Calculated properties

When IrY4Se2S [Imma, No. 74] is calculated with DFT (r2SCAN), the minimum yttrium–iridium bond distance d_min is 2.73 Å, the minimum yttrium–sulfur bond distance d_min is 2.82 Å and the minimum yttrium–selenium bond distance d_min is 2.91 Å.
When ScY4La [C2/m, No. 12] is calculated with DFT (r2SCAN), the NN Y–Y separation is 3.53 Å, the minimum yttrium–scandium bond distance d_min is 3.57 Å and the minimum lanthanum–scandium bond distance d_min is 3.58 Å.
We ran r2SCAN+rVV10 on C13H17NO3 [P-1, No. 2] and found that its minimum hydrogen–nitrogen bond distance d_min is 1.06 Å, its minimum carbon–hydrogen bond distance d_min is 1.08 Å, its minimum carbon–oxygen bond distance d_min is 1.27 Å and its NN C–C separation is 1.34 Å.
When Nb3SCl7 [P3m1] is calculated with r2SCAN+rVV10, the minimum niobium–sulfur bond distance d_min is 2.39 Å and the minimum niobium–chlorine bond distance d_min is 2.41 Å.
When PtMgSm [P-62m, No. 189] is calculated with DFT (r2SCAN), the minimum magnesium–platinum bond distance d_min is 2.73 Å and the minimum samarium–platinum bond distance d_min is 3.04 Å.
We ran DFT (r2SCAN) on Be2CdRbF8 [C2/m, No. 12] and found that its minimum beryllium–fluorine bond distance d_min is 1.52 Å, its minimum cadmium–fluorine bond distance d_min is 2.25 Å and its minimum rubidium–fluorine bond distance d_min is 2.99 Å.
When K3Ca2PaS6 [C2/m] is calculated with r2SCAN+rVV10, the minimum protactinium–sulfur bond distance d_min is 2.67 Å, the minimum calcium–sulfur bond distance d_min is 2.84 Å and the minimum potassium–sulfur bond distance d_min is 3.13 Å.
When CuZrHf2 [P4/mmm, No. 123] is calculated with DFT (r2SCAN), the minimum hafnium–copper bond distance d_min is 2.82 Å and the minimum hafnium–zirconium bond distance d_min is 3.15 Å.
When Al4CuPt3Sr2 [P-4m2, No. 115] is calculated with DFT (r2SCAN), the minimum copper–aluminum bond distance d_min is 2.50 Å, the minimum platinum–aluminum bond distance d_min is 2.50 Å and the minimum strontium–platinum bond distance d_min is 3.31 Å.
We ran DFT (r2SCAN) on GaFe8NbTa2 [P3m1, No. 156] and found that its NN Fe–Fe separation is 2.37 Å, its minimum iron–gallium bond distance d_min is 2.78 Å, its minimum tantalum–iron bond distance d_min is 2.78 Å and its minimum niobium–iron bond distance d_min is 2.80 Å.
When Y6CTe2 [P21/c] is calculated with r2SCAN+rVV10, the minimum yttrium–carbon bond distance d_min is 2.47 Å and the minimum yttrium–tellurium bond distance d_min is 3.04 Å.
We ran DFT (r2SCAN) on V2Cr3NaSe8 [C2/m, No. 12] and found that its minimum vanadium–selenium bond distance d_min is 2.42 Å, its minimum chromium–selenium bond distance d_min is 2.48 Å and its minimum sodium–selenium bond distance d_min is 3.24 Å.
We ran DFT (r2SCAN) on Al2Cu5Ni [Pbam, No. 55] and found that its minimum nickel–aluminum bond distance d_min is 2.48 Å, its minimum copper–aluminum bond distance d_min is 2.52 Å and its NN Cu–Cu separation is 2.54 Å.
We ran DFT (r2SCAN) on CdCuDy [P-62m, No. 189] and found that its minimum copper–cadmium bond distance d_min is 2.68 Å and its minimum dysprosium–copper bond distance d_min is 2.96 Å.
When SrPd2Bi [R-3m] is calculated with r2SCAN+rVV10, the minimum palladium–bismuth bond distance d_min is 2.77 Å and the minimum strontium–palladium bond distance d_min is 3.05 Å.
When Zn7PtCa2 [P-4m2, No. 115] is calculated with DFT (r2SCAN), the NN Zn–Zn separation is 2.48 Å, the minimum platinum–zinc bond distance d_min is 2.54 Å and the minimum calcium–zinc bond distance d_min is 3.13 Å.